DFT-HSE06 run on α-Al2O3, C–Cl complex (C_O–Cl_O), lowest-energy configuration for each charge state (remark: the supercell may bias an open shell's anisotropy; not checked against measurements) finished: slope of the defect formation energy versus biaxial strain in the (001) plane (tensile positive) for charge state 0 = -445 meV/%, strain derivative of the defect formation energy for uniaxial stress along [100] (tensile strain positive), charge state 0, minimum over defect orientations = -167 meV/%, rate of change of the formation energy with uniaxial-stress tensile strain along [100], q = 0, highest value over orientations = -143 meV/%